First-principles data

crystal  case  theory  remark  segregation energy ΔE_seg from the energetically preferred site in bulk CuAl₂ (negative = attractive) [eV]
θ-CuAl₂ asymmetric 31° (5̄ 3̄ 4)/(3̄ 2 1) GB with interstitial O  MLFF-screened site, rank 1 out of 88 counting from the most stable, areal solute concentration 0.91 atoms/nm²  RPBE  not checked against measurements  -0.31